Computed values

Q: What does LAK on r2SCAN geometries give for a Zn atom (neighbours O at 1.97, 1.99, 2.02 and 2.09 Å; nearest metal Ga at 2.92 Å; 3.9 Å from the defect) at an O vacancy (charge +1; the missing O was bonded to 1 In, 1 Ga and 1 Zn; nearest metals Ga at 1.6 Å, Zn at 2.4 Å, In at 3.3 Å, Zn at 3.3 Å and Zn at 3.4 Å) in low-density non-crystalline InGaZnO₄ (mass density 5.24 g/cm³) (remark: a learned potential made the glass; this form is never the stable one in HSE06)?
A: The net s spin on the atom (in its PAW sphere) is 0.003 electrons, the net p spin on the atom (in its PAW sphere) is 0.000 electrons and the net d spin on the atom (in its PAW sphere) is 0.003 electrons.